Q: What does PBEsol give for a (0001)-oriented surface of trivanadium tetrasulfide (V3S4) (space group P63/m) (4.8 Å thick layer)?
A: The work function is 4.67 eV.

Q: What does PBEsol give for the (11-20) surface of CuZnO2 (space group P3m1) (4.8 Å film)?
A: The work function is 5.55 eV.

Task: estimate the PBE result for the (100) surface of rutile VO2 (space group P42/mnm) (4.6 Å film).
Answer: work function 5.53 eV
In experiments on VO2 (P21/c), the work function is 4.81 eV.

Task: estimate the LDA result for a (100)-oriented surface of ordered Zr0.5Ti0.5Si (space group Pmn21) (7.4 Å thick layer).
Answer: work function 3.98 eV